Simulation summary

[r²SCAN] Ir (space group Fm-3m), suspended 1.22 nm diameter [111]-oriented nanowire, periodic cell of 55 atoms, current parallel to the wire, at 300 K (remark: not checked against measurements): ballistic conductance = 9.87 G₀, ballistic conductance per cross-sectional area = 0.649 ×10¹⁵ S/m², ratio to the bulk's ballistic conductance per area = 0.344, ratio to the bulk's conductivity (at the same constant relaxation time) = 0.0952
[HSE06] single oxygen vacancy with an added NH unit near the amorphous HfO2/amorphous In2O3 heterointerface, 2.0 Å deep in a-HfO2, measured from interface 1 (remark: one site in one model; the passivant doesn't stay bonded at the defect; this method missed its lab check): isotropic N-14 hyperfine coupling of the atom with the most spin (charge state +1) = 23.1 MHz
[HSE06] diamond cubic Si (space group Fd-3m), Ti on Si's site, in its lowest form at each charge: isotropic principal value of the elastic dipole (positive if it expands the crystal) (charge 0) = 5.7 eV
[RPBE] CaF2-type CoSi2, Vac_Co-mediated Au_Co diffusion, path: the lowest for long-range travel (remark: not checked against measurements): lowest principal value of the saddle's elastic dipole less the ground state's orientation average (positive if it expands the crystal) = 2.9 eV, middle principal value of the saddle's elastic dipole less the ground state's orientation average (positive if it expands the crystal) = 5.0 eV, highest principal value of the saddle's elastic dipole less the ground state's orientation average (positive if it expands the crystal) = 8.6 eV
[optB88-vdW//rev-vdW-DF2] adlayer of acac on the Al/Sc-terminated Al3Sc(111) surface, 2.03 nm² cell, acac: acetylacetonate (remark: not checked against measurements): mean formation energy per adsorbate (0.5 per nm², against CH4(g), H2O(g) and H2(g)) = 2.62 eV, mean formation energy per adsorbate (1.0 per nm², against CH4(g), H2O(g) and H2(g)) = 2.65 eV, mean formation energy per adsorbate (1.5 per nm², against CH4(g), H2O(g) and H2(g)) = 2.68 eV, mean formation energy per adsorbate (2.0 per nm², against CH4(g), H2O(g) and H2(g)) = 2.70 eV, mean formation energy per adsorbate (2.5 per nm², against CH4(g), H2O(g) and H2(g)) = 2.79 eV, mean formation energy per adsorbate (3.0 per nm², against CH4(g), H2O(g) and H2(g)) = 2.88 eV
[GGA-PBEsol] Ag(111) substrate with a pseudomorphic Pt coating (remark: the same calculation in r2SCAN+rVV10 missed its lab check on wetting; the program warned about an electronic state): binding energy per atom of the first monolayer against free atoms (positive if bound) = 6.14 eV
[rev-vdW-DF2] a-SiO2 with 4.1 surface OH sites per nm², band of the bend of OH bonded to Si (mixed with the Si-O stretch of OH bonded to Si; motion of the slab's own bonds; one mode per cell) at the reacting site after the step O-H* + Si(nPr)Cl3 → O-Si(nPr)Cl2* + HCl, simulation cell of 1.5 nm² (remark: not checked against measurements; one small patch, and a learned potential made the glass; the product may have lower forms): infrared intensity (per cell, field normal to the surface) = 2.4 km/mol
[PBEsol + Landauer transport] B at the (10-11)[1-210] symmetric tilt grain boundary in hcp Ru, interstitial, 7.6 solute atoms per nm² (remark: the same calculation in r2SCAN missed its lab check on pure metals' clean boundaries; the solute changed the boundary's structure; may not be converged): specific resistance added to the clean boundary's = 0.25 fΩ m², specific resistance = 0.534 fΩ m², mean electron reflection probability = 46.3 %, Landauer conductance per area = 0.8677 ×10¹⁵ S/m²